First-principles data

Formula	Space group	System	Functional	Result
triclinic Ba3MoS6	P1, no. 1	-	r2SCAN	formation enthalpy -1.71 eV/atom
HfTi3	R-3m	j: 0.2, double counting: fixed, bands: pbesol, kelvin: 600	PBEsol+DMFT at 600 K with J = 0.2 eV and a fixed double counting, paramagnetic	paramagnetic DMFT band gap 0.0 eV; mass renormalisation factor within DMFT 1.19; DMFT Sommerfeld coefficient C_el/T per formula unit 22.3 mJ/(mol K²); largest long-time local moment (z component, paramagnetic DMFT) 0.31 μB; largest equal-time local moment along one axis in DMFT 1.57 μB